formula & space group & system & method & remark & result \\
\hline
tetragonal BaInGaTe4 & No. 111 & - & MACE-MPA-0 (machine-learned potential) & - & mean atomic volume 38.6 Å³ per atom \\
monoclinic ZrSnSe4 & No. 10 & - & LDA & - & average DOS within approximately ±0.2 eV of the Fermi level 0.262 states/eV per atom \\
hexagonal Mn5Co & No. 189 & - & r2SCAN & without LO-TO splitting & highest-frequency Γ mode without LO–TO splitting 292 cm^-1 \\
hexagonal CrAl5 & No. 182 & fixed MoAl5 cell & HSE06 & - & average DOS within approximately ±0.4 eV of the Fermi level 0.196 states/eV per atom \\
Sc2GaC & P63/mmc & - & rev-vdW-DF2 & - & average DOS within approximately ±0.2 eV of the Fermi level 0.696 states/eV per atom \\
Ta7Pt & I4/mmm & -1.5% uniaxial strain along [100] & r2SCAN & - & mean atomic volume 17.4 Å³ per atom \\
hexagonal PbGe & No. 186 & - & PET-MAD-S 1.6 (machine-learned potential) & - & mean atomic volume 32.3 Å³ per atom \\
tetragonal Ru2GaAl & No. 123 & fixed Co2GaAl cell & revTPSS & - & average DOS within approximately ±0.2 eV of the Fermi level 0.641 states/eV per atom; average electron speed at the Fermi level 5.395 10⁵ m/s \\
trigonal Be2CdZnSe4 & No. 156 & - & AM05 & - & CBM effective mass 0.16 mₑ \\
orthorhombic BeZn3SeTe3 & No. 25 & - & PET-MAD-S 1.6+D3(BJ) (machine-learned potential) & - & E_f -0.59 eV/atom \\
Ra3BaO4 & Cmmm & - & HSE06 & - & mean atomic volume 22.8 Å³ per atom \\
orthorhombic Ni2Al & No. 36 & - & r2SCAN & - & lattice constant a 2.582 Å; lattice parameter b 8.118 Å; lattice constant c 6.660 Å; D_calc 6.870 g/cm³; mean NN distance 2.439 Å \\
cubic Ti3W & No. 223 & - & BLYP & - & calculated band gap 0.00 eV \\
La2RhSe & R-3m & - & SOGGA & - & E_f -1.20 eV/atom \\
cubic Ca2TiPbO6 & No. 225 & - & PBEsol & - & calculated Eg^dir 2.314 eV \\
tetragonal B3As2Sb & No. 119 & (001)-plane biaxial strain: -2% & r2SCAN & - & strain perpendicular to the (001) plane 1.003 % \\